crystal, symmetry, case, theory, ³³S nuclear quadrupole coupling constant [MHz], spin density integrated over the atom's Voronoi cell [electrons]
alpha-quartz SiO2, P3221, "complex of a Hf atom occupying a Si lattice site and a S atom occupying an O lattice site (Hf_Si–S_O), charge +1, spin 1/2, about C1 symmetry, nucleus: S with 1 Si at 2.13 Å and 1 Hf at 2.74 Å, part of the defect and with the most spin", DD-PBE0 on HSE06 geometries, -40.4, 0.893